compound  space group  case  method  remark  result
gaseous GeH2Br  -  name: bromogermyl radical  G0W0@ωB97X-D3(BJ)//ωB97X-D3(BJ)  not checked against measurements  binding energy of occupied level 7 (counted from the highest, with levels of like energy grouped) 13.0 eV; binding energy of occupied level 8 (counted from the highest, with levels of like energy grouped) 13.4 eV; binding energy of occupied level 9 (counted from the highest, with levels of like energy grouped) 17.8 eV; binding energy of occupied level 10 (counted from the highest, with levels of like energy grouped) 18.5 eV; binding energy of occupied level 11 (counted from the highest, with levels of like energy grouped) 24.2 eV
a-InGaO (In:Ga = 1:2)  -  Ga atom (bonded to 4 O; 2.79 Å from the defect) at an O vacancy holding two H (charge +2; as one H on metal and a hydroxyl; the missing O was bonded to 3 Ga; nearest metals Ga at 2.0 Å, Ga at 2.1 Å, Ga at 2.3 Å, Ga at 2.8 Å and Ga at 3.1 Å)  r²SCAN  not checked against measurements; a learned potential made the glass; without the cell's charged background, about 0.2 eV higher per unit of positive charge; with the core hole its sign may differ  initial-state Ga 1s binding-energy shift (relative to its element's mean in the defect-free film) -0.23 eV; initial-state Ga 1s binding-energy shift (relative to the same atom without the defect) 0.10 eV
ditantalum nitride  #162  vacancy-mediated migration of Ca, at a Ta lattice site with a paired Ta vacancy, rich limits bounded by the pure elements or by spontaneously forming vacancies, no competing compounds included  r²SCAN  this method missed its lab check; diffusion in real samples may be far faster  activation energy of diffusion with equilibrium vacancies (Ta-rich) 6.21 eV; activation energy of diffusion with equilibrium vacancies (N-rich) 4.67 eV
a-GaZnO (Ga:Zn = 2:1)  -  O atom (bonded to 1 Ga and 3 Zn; 3.48 Å from the defect) at interstitial H (charge -1; as a hydroxyl; nearest metals Ga at 2.4 Å, Zn at 2.6 Å, Zn at 2.7 Å, Zn at 3.1 Å and Ga at 3.2 Å)  LAK on r²SCAN geometries  such values missed their lab check; a learned potential made the glass; metals trap two of the electrons  quadrupole coupling C_Q of ¹⁷O -1.38 MHz
α-cristobalite SiO₂(101) surface with 4.9 single silanol groups per nm²  -  band of the skeletal bend at CH bonded to two C and Hf (mixed with the bend of CH bonded to two C and Hf; skeletal bend at Hf bonded to five C, N and two O; the higher in wavenumber of 2 such; 2 modes per cell) at the reacting site before the step O-Hf(C5H5)(NMe2)(OH)* + H2O → O-Hf(C5H5)(OH)2* + HNMe2 (earlier: HfCp(NMe2)3 binds at O-H and loses NMe2 as HNMe2, then H2O replaces the grafted group's NMe2 with OH, releasing HNMe2), cell covering 1.6 square nanometres  r²SCAN+rVV10  -  share of the named motion in the band 51 %
parallel-stacked CdCl₂ on top of SnSe₂ with AbC CaB stacking  -  site letters run upward, cations lowercase and anions uppercase, layers constrained to equal in-plane lattice constants  r²SCAN+rVV10  not checked against measurements  energy relative to AbC AbC stacking 61.61 meV per unit cell; interlayer spacing between the facing atomic planes 3.785 Å; electrostatic potential step (vacuum above minus below) 33.2 mV
TiB2  P6/mmm  Cl trapped at a vacancy of B, Cl next to 3 B and 6 Ti  PBEsol on rescaled r²SCAN geometries  not checked against measurements  binding energy of interstitial Cl to the vacancy (positive if they attract, without zero-point energy) 6.71 eV; binding energy of interstitial Cl to the vacancy (positive if they attract, with zero-point energy from r2SCAN) 6.75 eV
a-InZnO (In:Zn = 5:1)  -  O atom (of a hydroxyl; neighbours Zn at 2.06 Å (which has 4 O), In at 2.21 Å (5 O), In at 2.46 Å (6 O); H at 0.972 Å; 0.97 Å from the defect) at an O vacancy holding two H (charge +2; as one H on metal and a hydroxyl; the missing O was bonded to 3 In; nearest metals In at 2.0 Å, In at 2.1 Å, In at 2.3 Å, Zn at 3.4 Å and In at 3.6 Å)  HSE06 on r²SCAN geometries  such values missed their lab check; a learned potential made the glass  quadrupole coupling C_Q of ¹⁷O -5.73 MHz; field-gradient asymmetry η 0.56
reaction TiCpCl2* → TiCpCl* + Cl* on Si/Ti-terminated C54-TiSi2(131) (axes a < b < c)  -  -  rev-vdW-DF2  this method missed its lab check  activation barrier from the adsorbed reactant 0.58 eV
monoclinic HfO₂(1̄11) hydroxylated to 2.3 terminal OH/nm² and 2.3 bridging OH/nm²  -  reaction O-H* + SiH2Me2 → O-SiHMe2* + H2 (first ligand exchange), calculated in a cell of 1.31 square nanometers  r²SCAN+rVV10  -  zero-point correction to the adsorption energy before reaction 0.05 eV
unsupported 6-cation-layer ZrO₂ (101) slab cleaved from the tetragonal P42/nmc phase  -  indexing cell: 3.6 × 3.6 × 5.2 Å, surfaces: bare, defects per 45 Å² cell: 1 Zn_Zr and 1 V_O, dopant position: second cation layer  one-shot HSE06 on r²SCAN+rVV10 orbitals and geometries  not checked against measurements; the k-mesh can miss a band edge  ionisation energy (face near the dopants) 7.03 eV; ionisation energy (far face) 7.89 eV; electron affinity (face near the dopants) 1.53 eV; electron affinity (far face) 2.39 eV; calculated band gap (counting any surface states) 5.50 eV
CCHCHCC adsorbed on Rh(211) precovered with 16.9 O per nm²  -  1.07 nm² cell  rev-vdW-DF2  the surface itself rearranges; the layer rearranges into a higher form than its reference, and a lower one may exist; the layer has a lower arrangement that the search missed; may include a further rebuilding of the surface; the layer is metastable  shortest bond from adsorbate C to surface Rh 1.96 Å; longest C-C bond length within the adsorbate 1.46 Å; longest C-H bond length within the adsorbate 1.10 Å